Simulation summary

Within HSE06-D3(BJ)//r2SCAN+rVV10, the reaction O-H* + Ru(tmm)(CO)3 → O-Ru(CO)3(tmm·H)* (Ru(tmm)(CO)3 = tricarbonyl(trimethylenemethane)ruthenium) at a full inhibitor layer of aniline (bound by aniline → C6H6N* + H*; 1.4 per nm²), less one molecule per cell, on amorphous SiO2 after drying, with exposed, strained Si and a free OH coverage of 1.4 per nm² (1.45 nm² cell) (remark: not checked against measurements; one patch of a glass that a learned potential made; the slab has a lower form) is found to have a transition-state energy (relative to the separated reactants) of 0.42 eV, an activation barrier (from the adsorbed state) of 1.15 eV, a shift of the transition-state energy by the inhibitor (inhibited less uninhibited surface, each at its best site) of 0.22 eV and a reaction energy (from the separated reactants to the adsorbed products) of -0.89 eV. Within ωB97M-V//r2SCAN+rVV10, the reaction Mo(PhEt)2 → Mo(PhEt)* + PhEt (Mo(PhEt)2 = bis(ethylbenzene)molybdenum) at a full inhibitor layer of butanal (bound by butanal → C4H8O*; 0.9 per nm²) on a-Si3N4 slab terminated by NH2 (4.3 nm⁻²) and NH (4.3 nm⁻²) (1.16 nm² cell) (remark: not checked against measurements; from a constrained structure, not a true saddle; its edge-sharing tetrahedra may be unusually reactive; one patch of a glass that a learned potential made; the slab has a lower form) is found to have a transition-state energy (relative to the separated reactants) of 0.39 eV. The reaction Ru(EtCp)2 → C14H17Ru* + H* (by C-H scission; Ru(EtCp)2 = bis(ethylcyclopentadienyl)ruthenium) at a full inhibitor layer of 3-hexyne (bound by hexyne → C6H9* + ½ H2; 3.2 per nm²) on bare Ru(0001) (1.57 nm² cell) was studied in optB88-vdW//r2SCAN+rVV10 (remark: not checked against measurements; an unconfirmed saddle), where its transition-state energy (relative to the separated reactants) equals 1.26 eV, its activation barrier (from the adsorbed state) equals 2.18 eV and its shift of the transition-state energy by the inhibitor (inhibited less uninhibited surface, each at its best site) equals 2.94 eV. Within rev-vdW-DF2//r2SCAN+rVV10, the reaction Hf(MeCp)2Me(OMe) → Hf(MeCp)2(OMe)* + Me* (Hf(MeCp)2Me(OMe) = methoxo(methyl)bis(methylcyclopentadienyl)hafnium) at a full inhibitor layer of acetic acid (bound by AcOH → C2H3O2* + ½ H2; 7.4 per nm²), less one molecule per cell, on clean W(110) surface (1.48 nm² cell) (remark: not checked against measurements; from a constrained structure, not a true saddle; the inhibitors move aside, over an unknown barrier) is found to have a transition-state energy (relative to the separated reactants) of 3.71 eV, an activation barrier (from the adsorbed state) of 4.17 eV and a shift of the transition-state energy by the inhibitor (inhibited less uninhibited surface, each at its best site) of 6.25 eV.